formula & symmetry & functional & remark & result \\
\hline
copper(II) gallate & I4$_1$/amd & r2SCAN+U & - & computed least direct gap 1.68 eV \\
MgZnIn$_4$Ge$_2$N$_8$ & P1 & r2SCANh & - & computed least direct gap 1.73 eV; computed band gap with spin-orbit coupling 1.73 eV; density 6.28 g/cm³; energy above competing phases 15 meV/atom \\
indium(I) iodide & Fm-3m & HSE06 hybrid DFT & - & computed least direct gap 1.53 eV \\
TaIrSi & F-43m & HSE06 hybrid DFT & - & computed least direct gap 2.24 eV \\
Sn2SbTe2 & R3m & HSE06 hybrid DFT & - & computed least direct gap 0.46 eV \\
ScSbSe$_2$S & Pnma & r2SCAN meta-GGA & - & computed least direct gap 1.77 eV \\
MoB2S4 & P-6m2 & HSE06 hybrid DFT & - & computed least direct gap 2.52 eV \\
calcium gallate & P2$_1$/m & r2SCAN meta-GGA & - & computed least direct gap 4.14 eV \\
Sr$_5$CaO$_6$ & C2/m & HSE06 hybrid DFT & - & computed least direct gap 4.95 eV \\
Ca$_4$SnTe$_5$ & R-3m & HSE06 hybrid DFT & - & computed least direct gap 2.00 eV; computed band gap with spin-orbit coupling 1.73 eV \\
monoclinic Sr4Dy4AgCu2AuTe6Se6 & Pm, No. 6 & HSE06 hybrid DFT & 4f levels left out & computed least direct gap 1.03 eV \\
RhIr3Sb4Se4 & R3 & r2SCAN meta-GGA & - & computed least direct gap 1.52 eV \\
ScTi$_4$Ni$_4$CuGe$_5$ & I-4 & HSE06 hybrid DFT & - & computed least direct gap 0.97 eV; density 6.55 g/cm³; energy above competing phases 62 meV/atom \\
Sr$_4$Mg$_8$In$_3$Ga$_3$Al$_2$N$_{16}$ & Pm & HSE06 hybrid DFT & - & computed least direct gap 2.58 eV \\
Ga2GeTe & Pmn21 & HSE06 hybrid DFT & - & computed least direct gap 0.52 eV \\
ScOF & Pmn21 & HSE06 hybrid DFT & - & computed least direct gap 6.43 eV \\